First-principles data

Task: estimate the r2SCAN+U result for BiFeO3 in I213.
Answer: mass density 6.91 g/cm3 and formation energy ΔE_cp relative to the most competing phases 283 meV per atom
As measured, BiFeO3 (rhombohedral R3c) has a density of 8.33 g/cm³ (powder, X-ray density, XRD Rietveld).